DFT results

Sn₂CdNa₆ [C2/m, #12] (under biaxial strain of -3% in the (100) plane, other dimensions fixed) was studied in DFT-PBEsol, where its density of states within about 0.2 eV of the Fermi level equals 0.167 states/eV per atom, its energy relative to the unstrained cell equals 8.741 meV/atom and its mean in-plane stress, positive in tension equals -1.473 GPa.

Within DFT-r2SCAN, LaIrPdSb2 [P4/nmm] (on the lattice of LaCoPdSb2) is found to have a density of states within about 0.2 eV of the Fermi level of 0.366 states/eV per atom.